Calculated properties

[PBEsol] Li2CuBiS4 [I-42m] (remark: doubtful: the cell and its end members may not have kept one structure): formation energy referenced to the I-42m phases of Cu3BiS4 and Li3BiS4 = 9.585 meV per atom